{"formula": "4H-SiC", "case": "P_C–V_C complex, C_k–C_k site pair, M(q = +3) = 0 μ_B, M(q = +2) = 1 μ_B", "xc": "HISS", "remark": "the pair isn't bound at some charges; this method missed its lab check", "E(+3/+2) - E_VBM [eV]": 1.25, "E_CBM - E(+3/+2) [eV]": 2.43}
{"formula": "zinc-blende CdTe", "sg": "F-43m", "case": "Ru on Cd's site, net spin 3 μB at charge +1 and 4 μB at charge 0, in a metastable form at charge +1", "xc": "HISS", "remark": "a lower electronic state was found; one charge would lose its carrier to a band; this method missed its lab check", "E(+1/0) - E_VBM [eV]": -0.03, "E_CBM - E(+1/0) [eV]": 1.87}